r²SCAN on HSE06 geometries gives a pair made of an Y substitutional on Al and a Mg substitutional on Al in aluminum nitride (charge 0, spin 1/2, about Cs symmetry, nucleus: N with 4 Al at 1.85 to 1.91 Å, 2.8 Å from the atom with the most spin, mean of 2 alike) a ¹⁴N nuclear quadrupole coupling constant of 0.14 MHz and a ∫(ρ↑ − ρ↓) dV over the atom's Voronoi cell of 0.046 electrons.